SiO2/4H-SiC (polar faces), Si atom (bonded to 1 F at 1.57 Å and 3 O at 1.60 to 1.62 Å; bonded to the added F; 3.7 Å into the amorphous SiO2 from the interface at the Si face (0001) of 4H-SiC) at an O dangling bond (backed by one Si) with F in place of the O (charge 0; 3.3 Å into the amorphous SiO2 from the interface at the Si face (0001) of 4H-SiC) in a stack by HSE06 ΔSCF (remark: atoms' shifts narrowly missed their lab check; one small model of the interface; the frozen core made Si's shifts 12% too large in test molecules) -> Si 2p BE shift vs. the same atom without the defect 0.74 eV
SiO2 on Si(110), Si atom (bonded to 3 O at 1.62 to 1.64 Å and 1 Si at 2.41 Å; 1.2 Å from the defect's centre; 2.6 Å into the amorphous SiO2 from the interface) at an O vacancy (charge 0; 3.4 Å into the amorphous SiO2 from the interface) in a stack by PBEsol ΔSCF on HSE06 geometries (remark: atoms' shifts narrowly missed their lab check; one small model of the interface; the frozen core made Si's shifts 12% too large in test molecules; includes this model's interface dipole) -> silicon 2p core-electron binding energy relative to its average inside the Si with the defect absent 2.84 eV, ΔE_init(Si 2p) relative to the mean binding energy inside the defect-free Si 1.21 eV, final-state relaxation part of the Si 2p chemical shift vs. the average line inside defect-free silicon 1.63 eV